the reaction (CH3)2NNH2* → N(CH3)2* + NH2* on Ir(111) precovered with 1.9 (Cp) per nm², 1.61 nm² cell by r2SCAN+rVV10//rev-vdW-DF2 (remark: the same calculation in rev-vdW-DF2 missed its lab check on clean surfaces' barriers; the layer has a lower arrangement that the search missed; any barrier to entering the layer is left out) → transition-state level on the energy profile, with the gas-phase reactant as zero -1.36 eV